Calculated properties

Compound & System & Functional & Remark & Initial-state In 1s binding-energy shift (relative to its element's mean in the defect-free film) [eV] & Initial-state In 1s binding-energy shift (relative to the same atom without the defect) [eV] \\
\hline
amorphous In-Ga-O with In:Ga = 1:2 & In atom (bonded to 6 O; 2.87 Å from the defect) at interstitial H (charge -1; as a hydroxyl; nearest metals Ga at 2.4 Å, Ga at 2.5 Å, Ga at 2.6 Å, Ga at 2.6 Å and In at 2.8 Å) & r²SCAN & not checked against measurements; a learned potential made the glass; metals trap two of the electrons, and in HSE06 such forms are almost never as stable as charge +1; includes a lasting rearrangement of the glass; without the cell's charged background, about 0.2 eV higher per unit of positive charge; with the core hole its sign may differ & 0.18 & 0.01 \\
amorphous In-Zn oxide (In:Zn = 1:2) & In atom (bonded to 6 O; to 5 O without the defect; 2.49 Å from the defect) at interstitial H (charge +1; as a hydroxyl; nearest metals In at 2.5 Å, In at 2.5 Å, In at 2.6 Å, In at 2.7 Å and In at 3.5 Å) & r²SCAN & not checked against measurements; a learned potential made the glass; includes a lasting rearrangement of the glass; without the cell's charged background, about 0.2 eV higher per unit of positive charge; with the core hole its sign may differ & -0.20 & -0.29 \\
amorphous In-Ga-Zn oxide (In:Ga:Zn = 2:1:3) & In atom (bonded to 5 O; to 6 O without the defect; 2.36 Å from the defect) at an O vacancy (charge +2; the missing O was bonded to 1 In, 1 Ga and 2 Zn; nearest metals Zn at 2.1 Å, Zn at 2.3 Å, In at 2.4 Å, Ga at 2.4 Å and Zn at 3.3 Å) & r²SCAN & not checked against measurements; a learned potential made the glass; without the cell's charged background, about 0.2 eV higher per unit of positive charge; with the core hole its sign may differ & -0.16 & 0.59 \\
amorphous In-Ga-Zn-O (In:Ga:Zn = 1:1:2) & In atom (bonded to 5 O; 3.20 Å from the defect) at interstitial H (charge -1; as a hydroxyl; nearest metals Zn at 2.5 Å, Zn at 2.6 Å, Ga at 2.7 Å, In at 2.9 Å and Zn at 3.0 Å) & r²SCAN & not checked against measurements; a learned potential made the glass; metals trap two of the electrons, and in HSE06 such forms are almost never as stable as charge +1; includes a lasting rearrangement of the glass; without the cell's charged background, about 0.2 eV higher per unit of positive charge; with the core hole its sign may differ & 0.06 & 0.27 \\